First-principles data

FeB-type ZrSi by r2SCAN+rVV10 → bulk elastic modulus 151 GPa
monazite-type NdAsO4 by DFT-r2SCAN → bulk elastic modulus 115 GPa
cubic SrB6 (Pm-3m) by DFT-r2SCAN → bulk elastic modulus 153 GPa
monoclinic AlC4N2H4Br3 (C2/c) by r2SCAN+D4 → bulk elastic modulus 14 GPa
cubic Hf3Zn3C (Fd-3m) by DFT-r2SCAN → bulk elastic modulus 145 GPa
trigonal AgC2N3 (P3121) by r2SCAN+rVV10 → bulk elastic modulus 22 GPa
Th3Co2Si3 (Cmcm) by DFT-r2SCAN → bulk elastic modulus 115 GPa
Ba4InSbO8 (Cmmm) by DFT-r2SCAN → bulk elastic modulus 105 GPa
rhombohedral Zr3NbC4 (R-3m) by DFT-r2SCAN → bulk elastic modulus 250 GPa
tetragonal boropollucite CsSi2BO6 by DFT-r2SCAN → bulk elastic modulus 94 GPa
HoTiO3Cl (C2/m) by DFT-r2SCAN → bulk elastic modulus 104 GPa
cubic Y8VNi7Bi8 (F-43m) by DFT-r2SCAN → bulk elastic modulus 83 GPa
NdCoAl4 (Pmma) by DFT-r2SCAN → bulk elastic modulus 98 GPa
monoclinic AgAuSe (C2/m) by DFT-r2SCAN → bulk elastic modulus 32 GPa
tetragonal Zr2In3 (P4/m) by DFT-r2SCAN → bulk elastic modulus 94 GPa
orthorhombic MgZnS2 (Pna21) by r2SCAN+rVV10 → bulk elastic modulus 70 GPa
tetragonal MgZrIn2 (I4/mmm) by r2SCAN+rVV10 → bulk elastic modulus 79 GPa
cubic TiC by r2SCAN+rVV10 → bulk elastic modulus 267 GPa [lab value: bulk modulus 240.1 GPa]
monoclinic Sr6Ge2O (P21/c) by r2SCAN+rVV10 → bulk elastic modulus 30 GPa
rhombohedral Pt9Ag17As (R3m) by DFT-r2SCAN → bulk elastic modulus 135 GPa
cubic AgBi5S8 (F-43m) by r2SCAN+rVV10 → bulk elastic modulus 58 GPa
orthorhombic La3Pd4Ga4 (Immm) by DFT-r2SCAN → bulk elastic modulus 88 GPa
Li3Sb (Fm-3m) by DFT-r2SCAN → bulk elastic modulus 34 GPa
monoclinic AgSn2Sb3 (Cc) by DFT-r2SCAN → bulk elastic modulus 44 GPa
ZnSb2F8 (C2/m) by DFT-r2SCAN → bulk elastic modulus 35 GPa
orthorhombic Sr2PbO4 (Pbam) by r2SCAN+rVV10 → bulk elastic modulus 108 GPa
PtSi2 (Fm-3m) by DFT-r2SCAN → bulk elastic modulus 169 GPa
tetragonal HgCdS2 (P-4m2) by r2SCAN+rVV10 → bulk elastic modulus 62 GPa
orthorhombic GdGa4 (Imma) by DFT-r2SCAN → bulk elastic modulus 74 GPa
Mg3Rh2Al (Fd-3m) by DFT-r2SCAN → bulk elastic modulus 100 GPa
monoclinic LaCuTeSe (P21/c) by r2SCAN+rVV10 → bulk elastic modulus 62 GPa
orthorhombic Zr3Fe4Si4 (Immm) by DFT-r2SCAN → bulk elastic modulus 152 GPa